formula  case  theory  a [Å]  length of lattice vector c [Å]  D_calc [g/cm3]  average nearest-neighbor distance ⟨dNN⟩ [Å]  minimum distance from Hf to its nearest neighbors [Å]  maximum distance from Hf to its first-shell neighbors [Å]  experimental value
hafnon (HfSiO4)  uniaxially strained by -1% along [001]  HSE06  6.580  5.887  7.052  1.701  2.114  2.233  unstrained HfSiO4 (I41/amd): a = 6.581, c = 5.967 Å; unstrained HfSiO4 (hafnon, zircon type, I41/amd): density = 6.976 g/cm³ (from X-ray cell)